| Formula | Space group | Theory | Atomic volume [Å^3/atom] |
|---|---|---|---|
| K₂AgAuS₂ | Pmmn | DFT (PBEsol) | 24 |